{"compound": "Pd3Pt3Mo", "system": "slab model of the (0001) surface, about 9 Å thick (on the ordered crystal's own axes), with Au for the outermost Pd", "method": "DFT-PBEsol", "average nearest-neighbor distance ⟨dNN⟩ [Å]": 2.679, "thickness between the outermost atoms [Å]": 7.172, "distance from a substituted site to the nearest host atom in the film [Å]": 2.706}
{"compound": "Pt4HfSe9Te", "space_group": "P3m1", "system": "neutral Se vacancy (site 1 of 9), 45-atom cell", "method": "GFN1-xTB (tight binding)", "mean density of states in a window of roughly ±0.4 eV centred on EF [states/eV per atom]": 0.440}
{"compound": "Cu2CdSiSe4", "space_group": "Pmn21", "system": "Au substituting for Cd, 1 in 4", "method": "DFT-HSE06", "computed width of the largest electronic gap close to EF [eV]": 1.523, "computed gap between the highest occupied and lowest unoccupied levels [eV]": 0.000}
{"compound": "ZnHgMgTe3", "space_group": "Cm", "system": "Bi on the Hg site, 1 in 6", "method": "vdW-DF2", "computed width of the largest electronic gap close to EF [eV]": 0.789, "computed gap between the highest occupied and lowest unoccupied levels [eV]": 0.000}